| Formula | Symmetry | System | Functional | Result |
|---|---|---|---|---|
| MgHg3Zn2S6 | P3m1 | -0.75% uniaxial strain along [0001] | DFT (PBE) | unit-cell edge length a 4.072 angstrom; c lattice constant 19.93 angstrom; mass per unit volume 5.507 g cm⁻³; mean distance to the closest neighbouring atom 2.448 angstrom; shortest Zn–neighbor distance in the first coordination shell 2.342 angstrom; longest Zn–X distance (X = first-shell neighbor) 2.447 angstrom |
| NdLaCo10 | Pmmm | (100) biaxial strain, ε = -1% | DFT (PBE) | unit-cell edge length a 4.009 angstrom; cell parameter along the b axis 4.912 angstrom; c lattice constant 8.593 angstrom; mass per unit volume 8.562 g cm⁻³; mean distance to the closest neighbouring atom 2.508 angstrom; shortest La–neighbor distance in the first coordination shell 2.871 angstrom |
| NiBrI | R3m | +1% biaxial strain in the (0001) plane | rev-vdW-DF2 | unit-cell edge length a 3.835 angstrom; c lattice constant 18.23 angstrom; mass per unit volume 5.697 g cm⁻³; mean distance to the closest neighbouring atom 2.630 angstrom; shortest Ni–neighbor distance in the first coordination shell 2.603 angstrom; longest Ni–X distance (X = first-shell neighbor) 2.682 angstrom |
| Ga2AlN3 | Imm2 | +2% [010] uniaxial strain | DFT (r2SCAN) | unit-cell edge length a 3.158 angstrom; cell parameter along the b axis 9.641 angstrom; c lattice constant 4.398 angstrom; mass per unit volume 5.171 g cm⁻³; mean distance to the closest neighbouring atom 1.913 angstrom; shortest Al–neighbor distance in the first coordination shell 1.895 angstrom |